First-principles data

Compound	Space group	experiment	Functional	Remark	Formation energy [eV/atom]
Zr$_3$TaAl$_2$C$_2$	P-3m1, no. 164	-	PBEsol	-	-0.66
Pb$_4$SnSTe$_2$Se$_2$	C2/m, no. 12	-	N12	doubtful: it includes the strain energy of another functional's geometry	-0.35
CaPt2ZnGa	P4/nmm	-	AM05	-	-0.76
YRuAu	Imma, no. 74	-	SCAN	doubtful: it includes the strain energy of another functional's geometry	-0.57
K$_2$TiN$_2$	P-3m1, no. 164	-	PET-MAD-S 1.6 (machine-learned potential)	-	-0.52
Sb$_2$Te$_3$	R-3c, no. 167	Sb2Te3 (rhombohedral, R-3m): formation enthalpy -56.5 kJ/mol (298 K)	PET-OMAD-S (machine-learned potential)	-	0.00
Mg$_3$S$_2$Se	P6$_3$mc, no. 186	-	HSE06	doubtful: it includes the strain energy of another functional's geometry	-1.50
TaCoSi	F-43m, no. 216	-	mBEEF	-	-0.59
Mo2Nb2CN	P3m1	-	PBEsol	-	-0.48
KBaSb	P-62m, no. 189	-	MS2	-	-0.79
VCrO$_2$	R-3m, no. 166	-	RPA@r2SCAN	not the ground state; doubtful: it includes the strain energy of another functional's geometry	-1.65
VSn2PtTe8	P3m1	-	rev-vdW-DF2	-	-0.20
RuNiCu$_3$Al$_5$	P4mm, no. 99	-	MACE-MPA-0 (machine-learned potential)	-	-0.42
AgLuS2	R-3m	-	r2SCAN	-	-1.51
Fe$_7$Ru$_3$PdNi$_3$	P4mm, no. 99	-	PET-OMat-S (machine-learned potential)	-	0.06
Ti$_5$WCo$_4$	P4/mmm, no. 123	-	r2SCAN+rVV10	-	-0.22
ZrTiSn$_2$Se$_2$	P4mm, no. 99	-	SOGGA	-	-0.78
Ca$_3$HfMn$_2$O$_9$	P-3m1, no. 164	-	PBEsol	-	-2.72
LaBiO$_3$	C2/m, no. 12	-	r2SCAN	-	-2.46
Mg$_4$Au$_3$Ge	R-3m, no. 166	-	rMS-RPBEl	-	-0.51
Sr$_2$RhZn	R3m, no. 160	-	r2SCAN	-	-0.38
rock-salt ZrS	-	-	RPA@r2SCAN	doubtful: it includes the strain energy of another functional's geometry	-1.62
Pb$_4$Sn$_4$S$_2$Te$_5$Se	P2/m, no. 10	-	r2SCAN	-	-0.43
AlV$_4$Mo$_5$	P4/mmm, no. 123	-	PET-OMAD-S (machine-learned potential)	-	-0.09